Calculated properties

Crystal; Space group; Theory; Average interband ε₂ between 800 and 2500 nm
Ir₂PaCa₂; C2/c; r²SCAN; 27
La₆SiAs₂Te₃; C2/m; r2SCAN+rVV10; 2.7
Rh₂Sc₃Ge₃; Cmcm; r²SCAN; 30
La2Pd3Ge2; C2/m; r²SCAN; 27
Pt₅Pd₄Rh; P4/mmm; r²SCAN; 60
NbPdSn; P63/mmc; r²SCAN; 38
Ca2Ir3Ge4; Cmce; r²SCAN; 37
Ti4Co3Zn; Pmmm; r²SCAN; 29
Ga₂La₃Ge₃; I4cm; r²SCAN; 34
PtNiMn₂N; P4/mmm; r²SCAN; 28
GaNi₃Nb₂; Fmmm; r²SCAN; 42
ZnIrMgSi; P6₃mc; r²SCAN; 8.7
La₆Si₂Te₃S; C2/m; r2SCAN+rVV10; 5.8
Mg2Pd9Bi; P4/mmm; r²SCAN; 46
GaNi₆Ge; P4/mmm; r²SCAN; 66
NiLaBN; P4/nmm; r²SCAN; 18
AuLa₂Ge₃; Imm2; r²SCAN; 26
Ti5RuIr4; P4/mmm; r²SCAN; 26
Zr₆Sb₂N; C2/m; r²SCAN; 30
Ga₂InIr₂NiZr₃; Amm2; r²SCAN; 27
Ga₃MgY₂; Fmmm; r²SCAN; 29
GaHfIr₂; I4/mmm; r²SCAN; 5.5
IrRh₂Co₂Ca₂B₄; Fmmm; r²SCAN; 25
SnCo₂P; Pmmn; r²SCAN; 28